When Ba₄LaMn₃O₁₂ (R3̄m, No. 166) is calculated with r²SCAN+U, the magnetic moment per atom is 0.41 μB/atom.
When strontium zinc oxysulfide (P2₁2₁2₁, No. 19) is calculated with r²SCAN shifted to the HSE06 gap, the lowest photon energy with direct absorption coefficient α_dir ≥ 1 μm⁻¹ is 4.01 eV, the calculated absorption edge offset above E_g is 0.04 eV, the lowest photon energy with direct absorption coefficient α_dir ≥ 10 μm⁻¹ is 4.85 eV, the α at 589 nm (direct transitions only) is 0.00 per μm and the limiting efficiency of a 0.5-micrometre-thick solar cell based on the direct absorption spectrum is 0.0 %.
We ran DFT-r2SCAN on YIrInGa4 (P4/mmm) and found that its stiffness matrix element C11 is 185 GPa, its stiffness matrix element C12 is 45.6 GPa, its stiffness matrix element C13 is 63.9 GPa, its stiffness matrix element C33 is 173 GPa, its stiffness matrix element C44 is 43.7 GPa and its stiffness matrix element C66 is 42.6 GPa.
We ran DFT-r2SCAN on Li₁₄Mn₂S₉ (P3̄, No. 147) and found that its Bader volume averaged over Li sites is 3.6 Å3, its Bader volume averaged over Mn sites is 13.7 Å3 and its Bader volume averaged over S sites is 38.4 Å3.
We ran DFT-r2SCAN on ReS2O9Cl (P-1) and found that its r2SCAN gap without SOC is 2.90 eV.
We ran r²SCAN+rVV10 on MgInGaTe₄ (I4̄, No. 82) and found that its shear modulus G is 16.4 GPa, its Young's modulus of elasticity is 41.6 GPa, its Poisson coefficient is 0.27, its calculated density is 5.12 g/cm3, its bulk modulus B is 30.2 GPa and its elastic anisotropy (universal index) is 0.92.
When La₅CoBi₂ (Pbam, No. 55) is calculated with r²SCAN+rVV10, the abs(C_Q) for Bi is 95.0 MHz and the highest zero-field quadrupole resonance frequency of the Bi nuclei is 15.3 MHz.
We ran DFT-r2SCAN on CaLaPtSi₃ (Fmmm, No. 69) and found that its ρ × λ (worst axis) is 91.2 ×10⁻¹⁶ Ω m².